{"compound": "monoclinic VCu", "space_group": "P2_1/m", "method": "r2SCAN meta-GGA", "calculated density [g/cc]": 7.57, "energy relative to competing phases [meV/atom]": 9, "cohesive energy (E_coh) [eV/atom]": 4.27, "D(E_F) [per eV per atom]": 0.63}
{"compound": "MgRu3Sb3", "space_group": "P61", "method": "r²SCAN+rVV10", "calculated density [g/cc]": 8.90, "energy relative to competing phases [meV/atom]": 59, "cohesive energy (E_coh) [eV/atom]": 4.54, "D(E_F) [per eV per atom]": 0.45}
{"compound": "triclinic GaNbMoO7", "space_group": "P-1", "method": "r²SCAN+rVV10", "calculated density [g/cc]": 5.50, "energy relative to competing phases [meV/atom]": 34, "cohesive energy (E_coh) [eV/atom]": 5.95}
{"compound": "La2MoO6", "space_group": "P21", "system": "no spin", "method": "r2SCAN meta-GGA", "calculated density [g/cc]": 6.97, "cohesive energy (E_coh) [eV/atom]": 6.44}
{"compound": "CoIr2Te4", "space_group": "Fd-3m", "method": "r2SCAN meta-GGA", "calculated density [g/cc]": 9.34, "energy relative to competing phases [meV/atom]": 77, "cohesive energy (E_coh) [eV/atom]": 4.22}
{"compound": "Zr(HPO4)F2", "space_group": "P-1", "method": "r²SCAN+rVV10", "calculated density [g/cc]": 3.21, "energy relative to competing phases [meV/atom]": 35, "cohesive energy (E_coh) [eV/atom]": 5.67}
{"compound": "triclinic Tl4TiO4", "space_group": "P-1", "method": "r²SCAN+rVV10", "calculated density [g/cc]": 8.72, "energy relative to competing phases [meV/atom]": 6, "cohesive energy (E_coh) [eV/atom]": 4.47}
{"compound": "Fe2MoO5", "space_group": "P21/m", "method": "r²SCAN+U", "calculated density [g/cc]": 4.19, "energy relative to competing phases [meV/atom]": 121}
{"compound": "hexagonal Bi", "space_group": "P6/mmm", "method": "r²SCAN+rVV10", "calculated density [g/cc]": 10.64, "energy relative to competing phases [meV/atom]": 98, "cohesive energy (E_coh) [eV/atom]": 2.43, "D(E_F) [per eV per atom]": 0.55, "expt.": "Bi (R-3m): cohesive energy = 47.8 kcal/mol (at 0 K); Bi (phase not stated): density = 9.8 g/cm³ (solid phase)"}
{"compound": "Ga8Si", "space_group": "P42/n", "method": "r2SCAN meta-GGA", "calculated density [g/cc]": 5.66, "energy relative to competing phases [meV/atom]": 133, "cohesive energy (E_coh) [eV/atom]": 2.91, "D(E_F) [per eV per atom]": 0.23}
{"compound": "orthorhombic ScSbN", "space_group": "Cmce", "method": "r²SCAN+rVV10", "calculated density [g/cc]": 5.53, "energy relative to competing phases [meV/atom]": 75, "cohesive energy (E_coh) [eV/atom]": 5.36, "D(E_F) [per eV per atom]": 0.07}
{"compound": "monoclinic BiInNbTe5", "space_group": "P2_1/m", "method": "r²SCAN+rVV10", "calculated density [g/cc]": 6.74, "energy relative to competing phases [meV/atom]": 36, "cohesive energy (E_coh) [eV/atom]": 3.44, "D(E_F) [per eV per atom]": 0.07}
{"compound": "tetragonal DyMn4Si2", "space_group": "P4_2/mnm", "method": "r2SCAN meta-GGA", "calculated density [g/cc]": 6.53, "energy relative to competing phases [meV/atom]": -29, "D(E_F) [per eV per atom]": 0.49}
{"compound": "Ti3MoN5", "space_group": "C2/m", "method": "r2SCAN meta-GGA", "calculated density [g/cc]": 5.61, "cohesive energy (E_coh) [eV/atom]": 6.32, "D(E_F) [per eV per atom]": 0.21}
{"compound": "orthorhombic CoMnSe3", "space_group": "Pca2_1", "method": "r²SCAN+rVV10", "calculated density [g/cc]": 6.49, "energy relative to competing phases [meV/atom]": 124, "cohesive energy (E_coh) [eV/atom]": 3.78, "D(E_F) [per eV per atom]": 0.28}
{"compound": "hexagonal LiCa2Mn2P3", "space_group": "P6_3/mmc", "method": "r2SCAN meta-GGA", "calculated density [g/cc]": 3.07, "energy relative to competing phases [meV/atom]": 78, "cohesive energy (E_coh) [eV/atom]": 3.79}
{"compound": "CdPd3Te4", "space_group": "C2/m", "method": "r²SCAN+rVV10", "calculated density [g/cc]": 8.54, "cohesive energy (E_coh) [eV/atom]": 3.39, "D(E_F) [per eV per atom]": 0.537}
{"compound": "orthorhombic MgBH3", "space_group": "Pnma", "method": "r2SCAN meta-GGA", "calculated density [g/cc]": 1.42, "energy relative to competing phases [meV/atom]": 89, "cohesive energy (E_coh) [eV/atom]": 3.16}
{"compound": "Fe2CuGe", "space_group": "P63/mcm", "method": "r2SCAN meta-GGA", "calculated density [g/cc]": 8.32, "energy relative to competing phases [meV/atom]": 54, "cohesive energy (E_coh) [eV/atom]": 4.27, "D(E_F) [per eV per atom]": 0.49}
{"compound": "La2MnIrN4", "space_group": "P21/c", "method": "r2SCAN meta-GGA", "calculated density [g/cc]": 8.35, "energy relative to competing phases [meV/atom]": 23, "cohesive energy (E_coh) [eV/atom]": 5.66, "D(E_F) [per eV per atom]": 0.10}
{"compound": "tetragonal Mg4BAsSe4", "space_group": "P4/mmm", "method": "r²SCAN+rVV10", "calculated density [g/cc]": 4.24, "energy relative to competing phases [meV/atom]": 131, "cohesive energy (E_coh) [eV/atom]": 3.82, "D(E_F) [per eV per atom]": 0.04}
{"compound": "WBeB", "space_group": "P-6m2", "method": "r2SCAN meta-GGA", "calculated density [g/cc]": 12.21, "energy relative to competing phases [meV/atom]": 57, "cohesive energy (E_coh) [eV/atom]": 6.27, "D(E_F) [per eV per atom]": 0.25}
{"compound": "Cd2BiBr", "space_group": "I-42d", "system": "no spin", "method": "r²SCAN+rVV10", "calculated density [g/cc]": 5.98, "cohesive energy (E_coh) [eV/atom]": 1.93, "D(E_F) [per eV per atom]": 0.007}
{"compound": "tetragonal Cu5TeS4", "space_group": "I4/mmm", "method": "r²SCAN+rVV10", "calculated density [g/cc]": 6.13, "energy relative to competing phases [meV/atom]": 158, "cohesive energy (E_coh) [eV/atom]": 3.64, "D(E_F) [per eV per atom]": 0.53}